Task: estimate the WC result for Ni₂MnAl (space group P4/mmm, no. 123) (remark: doubtful: it includes the strain energy of another functional's geometry).
Answer: ΔH_mix relative to NiAl (Pm3̄m) and NiMn (Pm3̄m) -34.61 meV per atom